amorphous Si3N4 with 4.3 NH2 and 4.3 NH per nm², reaction Ru(tmm)(CO)3 → Ru(tmm)(CO)2* + CO (Ru(tmm)(CO)3 = tricarbonyl(trimethylenemethane)ruthenium) at a full inhibitor layer of benzenethiol (bound by PhSH + NH2* → C6H5S* + NH3; 3.4 per nm²), less one molecule per cell,, 1.16 nm² cell, gas at 10 Pa by transition-state theory on HSE06-D3(BJ)//r2SCAN+rVV10 (remark: not checked against measurements; an unconfirmed saddle; its edge-sharing tetrahedra may be unusually reactive; one patch of a glass that a learned potential made; the slab has a lower form; with estimated vibrations) → log10(r_net / s⁻¹) per site at 150 °C, competing reactions neglected -22.2, log10(r_net / s⁻¹) per site at 250 °C, competing reactions neglected -18.0, log10(r_net / s⁻¹) per site at 350 °C, competing reactions neglected -15.1
bare W(110), reaction [C5H4N]* + Hf(NMe2)4 → NMe2* + [C5H4N]Hf(NMe2)3* (Hf(NMe2)4 = tetrakis(dimethylamido)hafnium) at a full inhibitor layer of pyridine (bound by pyridine → C5H4N* + ½ H2; 4.7 per nm²), less one molecule per cell,, 1.48 nm² cell, gas at 10 Pa by transition-state theory on optB88-vdW//r2SCAN+rVV10 (remark: not checked against measurements; from a constrained structure, not a true saddle; the product can fall back, so it assumes a further step that takes 1 s; the true top may be higher; with estimated vibrations) → log10(r_net / s⁻¹) per site at 150 °C, competing reactions neglected -18.0, log10(r_net / s⁻¹) per site at 250 °C, competing reactions neglected -18.4, log10(r_net / s⁻¹) per site at 350 °C, competing reactions neglected -18.6